Crystal	Space group	Case	Theory	Remark	Result
PtNi<sub>3</sub>GeSi<sub>3</sub>	Pm	(001) biaxial strain, ε<sub>∥</sub> = +2%, ε<sub>⊥</sub> = 0	DFT (PBE)	-	density of states within about 0.2 eV of the Fermi level 0.297 states/eV per atom
YAg<sub>2</sub>P<sub>2</sub>	I4/mmm	-	LAK	-	density of states within about 0.2 eV of the Fermi level 0.386 states/eV per atom
Fe<sub>2</sub>Pt<sub>3</sub>Ni<sub>3</sub>	Pmmm	-	DFT (PBE)	-	density of states within about 0.2 eV of the Fermi level 0.824 states/eV per atom; spin polarisation near the Fermi level -57.86 %; largest spin moment on one atom 3.015 μB
CoNi3GeSi3	Pm	+3% biaxial strain in the (010) plane, other dimensions held	r2SCAN+rVV10	-	density of states within about 0.2 eV of the Fermi level 0.298 states/eV per atom
NbCu	Pm-3m	-	DFT (PBE)	doubtful	density of states within about 0.2 eV of the Fermi level 0.637 states/eV per atom
Co<sub>2</sub>MoVP<sub>4</sub>	P-6m2	+3% [0001] uniaxial strain, lateral dimensions fixed	DFT (LDA)	-	density of states within about 0.2 eV of the Fermi level 0.444 states/eV per atom; energy relative to the unstrained cell 13.60 meV/atom; uniaxial stress, positive in tension 11.62 GPa
AlBC	P-6m2	-	DFT (LDA)	-	density of states within about 0.2 eV of the Fermi level 0.186 states/eV per atom; mean Fermi velocity 10.00 10⁵ m/s
W<sub>4</sub>Ti	R-3m	-	DFT (PBE)	-	density of states within about 0.2 eV of the Fermi level 0.459 states/eV per atom
fcc Nb	-	-	DFT (PBEsol)	-	density of states within about 0.2 eV of the Fermi level 1.505 states/eV per atom; mean Fermi velocity 4.989 10⁵ m/s
NbP	P6<sub>3</sub>/mmc	NiAs-type starting geometry	DFT (PBE)	-	density of states within about 0.2 eV of the Fermi level 0.434 states/eV per atom; shear modulus (Hill average) 107.9 GPa; Young's modulus (Hill average) 270.9 GPa; energy relative to the I41md structure 50.99 meV/atom; Poisson's ratio (Hill average) 0.256; longitudinal speed of sound in a polycrystal 7.161 km/s
CdSiBi<sub>2</sub>	P-4m2	-	DFT (PBEsol)	-	density of states within about 0.2 eV of the Fermi level 0.487 states/eV per atom
ordered Ta<sub>0.5</sub>Nb<sub>0.5</sub>As<sub>0.5</sub>P<sub>0.5</sub>	Imm2	-	DFT (PBEsol)	-	density of states within about 0.2 eV of the Fermi level 0.164 states/eV per atom; mean Fermi velocity 3.231 10⁵ m/s
TiHf<sub>2</sub>Si<sub>6</sub>	C222	same cell size and shape as TiTa<sub>2</sub>Si<sub>6</sub>	SCAN	-	density of states within about 0.2 eV of the Fermi level 0.342 states/eV per atom
ordered Mo<sub>0.5</sub>W<sub>0.5</sub>Co<sub>3</sub>	P-6m2	-	DFT (PBEsol)	-	density of states within about 0.2 eV of the Fermi level 0.751 states/eV per atom; spin polarisation near the Fermi level -8.93 %; largest spin moment on one atom 0.329 μB
RuNiGe<sub>2</sub>	P4/mmm	+3% (001) biaxial strain	MS2	-	density of states within about 0.2 eV of the Fermi level 0.542 states/eV per atom
BiTaTe4	P2/m	-	PBE+D3(BJ)	-	density of states within about 0.2 eV of the Fermi level 0.279 states/eV per atom